According to MACE-MPA-0+D3(BJ) (machine-learned potential), Sn2S3Se [P3m1, trigonal] has a shear modulus (Hill average) of 22.16 GPa, a Young's modulus (Hill average) of 55.61 GPa, an elastic constant C11 of 122.0 GPa, an elastic constant C12 of 41.28 GPa, an elastic constant C13 of 8.94 GPa and an elastic constant C33 of 40.41 GPa.
At the PBEsol0 level, LuInO3 [R-3, rhombohedral] shows a calculated band gap of 5.00 eV.
At the DFT-LDA level, YGaAl2N4 [C2/m, monoclinic] (uniaxial strain ε = +1% along [100]) shows a volume of 10.0 Å³ per atom.
According to DFT (PBEsol), a sheet of TiTe2 has a mean distance to the nearest neighbour of 2.746 Å, a height between the outermost atoms of 3.498 Å, a lattice constant a of 3.666 Å and a mean distance from the Te site to its 3 nearest neighbours of 2.746 Å.
At the DFT (PBE) level, SnBi [I-4m2] (+3.6% biaxial strain in the (100) plane, other dimensions held) shows a density of states within about 0.2 eV of the Fermi level of 0.612 states/eV per atom, a mean Fermi velocity of 9.793 10⁵ m/s, an energy relative to the unstrained cell of 23.99 meV/atom and a mean in-plane stress, positive in tension of 2.927 GPa.
According to DFT (r2SCAN), Ca2ScMnBi4 [P-4m2] has a density of states within about 0.2 eV of the Fermi level of 0.460 states/eV per atom, a spin polarisation near the Fermi level of -60.04 % and a largest spin moment on one atom of 4.092 μB.
According to r2SCAN+D3(BJ), GaAlAs2 [P-4m2, tetragonal] (biaxial ε∥ = -4.5%, (001) plane) has a volume of 21.5 Å³ per atom.
According to DFT (r2SCAN), SnGe2Se3 [Cm] has a formation energy of -0.24 eV per atom.
According to DFT (r2SCAN), V3B4 [Immm, orthorhombic] (biaxial ε∥ = -2%, (010) plane) has a longest distance from B to its first shell of neighbours of 1.726 Å and a strain normal to the (010) plane of 1.181 %.
According to MACE-MPA-0 (machine-learned potential), Au3Bi [Fm-3m, cubic] has a lowest optical phonon at the zone centre (negative if imaginary) of 58.64 cm⁻¹.
According to DFT (r2SCAN), SrSnNbTiO6 [F-43m] has a density of states within about 0.2 eV of the Fermi level of 0.260 states/eV per atom.
At the PET-OMat-S (machine-learned potential) level, FeTi2P2Cl2 [Cm, monoclinic] shows a formation energy of -0.90 eV per atom.
At the rev-vdW-DF2 level, Sn3GeS4 [Cm, monoclinic] shows a density of 4.723 g/cm³, a mean distance to the nearest neighbour of 2.606 Å, a lattice constant a of 6.883 Å, a lattice constant b of 6.859 Å, a lattice constant c of 8.302 Å and a β of the conventional cell of 92.06 °.
At the DFT (PBEsol) level, AgCuO [Cmme, orthorhombic] (+2% strain along [001], no Poisson relaxation) (remark: without LO-TO splitting) shows a highest zone-center phonon frequency of 666 cm⁻¹.
At the DFT (PBEsol) level, Li2TaNbO6 [R3, rhombohedral] shows a formation energy of -2.73 eV per atom.
At the DFT-LDA level, YFe2Si2 [I4/mmm, tetragonal] (biaxial ε∥ = +1%, (001) plane) shows a density of states within about 0.2 eV of the Fermi level of 0.860 states/eV per atom.